Q: What does HISS give for Si on Zn's site with added H near the interface of amorphous HfO2 on amorphous InGaZn4O7 (2.3 Å into the amorphous InGaZn4O7 from interface 1) (remark: one site in one model; not checked against measurements)?
A: The binding energy (positive if bound) relative to a free H atom (Fermi level at the VBM of amorphous InGaZn4O7) is 5.40 eV, the binding energy (positive if bound) relative to a free H atom (Fermi level at mid-gap of amorphous InGaZn4O7) is 3.71 eV and the binding energy (positive if bound) relative to a free H atom (Fermi level at the CBM of amorphous InGaZn4O7) is 2.01 eV.

Q: What does LAK on r²SCAN geometries give for an O atom (bonded to 1 In, 1 Ga and 2 Zn; 3.68 Å from the defect) at an O vacancy (charge +2; the missing O was bonded to 1 In, 1 Ga and 2 Zn; nearest metals Zn at 1.8 Å, Zn at 1.8 Å, Ga at 2.7 Å, In at 3.0 Å and Zn at 3.0 Å) in amorphous InGaZnO4 (cooled at 3 K/ps) (remark: such values missed their lab check; a learned potential made the glass; includes a lasting rearrangement of the glass)?
A: The quadrupole coupling C_Q of ¹⁷O is -3.46 MHz.

Q: What does rev-vdW-DF2 give for CH2C(C)CCHCHC(C)CCHO* → CCHCHC(C)CCHO* + CH2CC* on Ru(0001) (remark: this method missed its lab check)?
A: The activation barrier from the adsorbed reactant is 0.75 eV.

Task: estimate the PBEsol result for Ti substituting for Zr in a stack of orthorhombic Hf0.5Zr0.5O2 sandwiched between TiN(111) electrodes (2.8 Å from the electrode surface plane at interface 1, coordinated by 6 O, 6.3×10¹³ cm⁻²) (remark: one site in one model; includes another atom's leaving its site; the oxide holds a little charge at the Fermi level; only its sign was checked against measurements).
Answer: shift of the electron barrier (positive if the effective work function rises) 0.04 eV

Task: estimate the ωB97M-V//ωB97X-D3(BJ) result for the addition reaction MoOF4 + SiH4 → Mo(SiH3)(OH)F4 in the gas phase (remark: not checked against measurements; a species has a lower, rearranged form).
Answer: reaction enthalpy at 298 K 97.2 kJ/mol, Gibbs energy of reaction at 100 °C and 1 bar 143.1 kJ/mol, Gibbs energy of reaction at 200 °C and 1 bar 155.4 kJ/mol, Gibbs energy of reaction at 300 °C and 1 bar 167.5 kJ/mol and Gibbs energy of reaction at 400 °C and 1 bar 179.4 kJ/mol

Task: estimate the ωB97M-V//ωB97X-D3(BJ) result for H⁺ fragment ion production via e⁻ + SiH3SiH → Si(SiH3) + H⁺ + 2e⁻ in the gas phase (remark: not checked against measurements).
Answer: thermochemical threshold energy at 0 K 16.69 eV

Q: What does r²SCAN give for sp²-bonded amorphous BN with a single Ru interstitial (total charge -1, EF halfway between the band edges, sample mean over cells with the metal at each cell's lowest-energy site) (remark: not checked against measurements; the glass is a bond-switching model; the glass settled further in some cells)?
A: The solution energy (against bulk Ru) is 2.79 eV and the solution energy (against a free Ru atom) is -3.49 eV.

Q: What does r²SCAN on HSE06 geometries give for the O_i-O_i associate in beta-gallium(III) oxide (charge -1, spin 1/2, about Ci symmetry, nucleus: Ga with 6 O at 1.94 to 2.11 Å, 4.26 Å from the atom with the most spin, mean of 2 alike) (remark: this charge is never the stable one)?
A: The quadrupole coupling eQVzz/h of ⁶⁹Ga is -13.4 MHz and the net spin on the atom (in its Voronoi cell) is 0.002 electrons.